DFT results

Formula; Space group; Theory; Formation energy from the elements [eV/atom]; measured
rutile ZnF2; No. 136; r²SCAN+rVV10; -2.62; formation enthalpy = -764.4 kJ/mol (298 K, fluorine bomb calorimetry)
Ga2Au2Co5; No. 139; r²SCAN; 0.00; -
BiSe2; P-3m1; r²SCAN+rVV10; -0.18; -
HgLi4TeO6; No. 5; r²SCAN; -1.59; -
Cs3AsO3; No. 167; r²SCAN0; -1.59; -
Li2SiTe3; No. 36; HSE; -0.63; -
TlHg3; No. 63; r²SCAN; 0.01; -
SrLi2SiO4; No. 121; r²SCAN; -2.89; -
ThTeS; No. 129; r²SCAN; -1.95; -
LaFe3; Cmcm; r²SCAN; 0.22; -
CuNa3Te2; No. 214; r²SCAN+rVV10; -0.76; -
TlAsO3; R-3; vdW-DF3-opt2; -1.24; -
TaZrSr2O6; No. 14; r²SCAN; -3.35; -
Lu4Te5; No. 2; r²SCAN; -1.47; -
CaMoO4; I41/amd; r²SCAN; -2.71; CaMoO4 (tetragonal, I41/a): formation enthalpy = -1546 kJ/mol (298 K)
In7AgY8O24; No. 2; r²SCANh; -2.70; -
Mg4NiTe4; R3m; r²SCAN+rVV10; -0.70; -
VMn3ON3; No. 160; r²SCAN; -1.08; -
Ta3GaBa3Rb2O13; No. 63; r²SCAN+rVV10; -3.06; -
IrCoGe2; No. 31; r²SCAN; -0.20; -
Ta5Rb3O14; No. 189; r²SCAN; -2.95; -
Sc2Ti6WN9; P1; r²SCAN; -1.79; -
LiNb7O12; P21/c; r²SCAN; -2.59; -
W2B; No. 70; r²SCAN; -0.26; W2B (tetragonal C16 CuAl2-type, I4/mcm): formation enthalpy = -65.3 kJ/mol, or -0.226 eV/atom (298 K)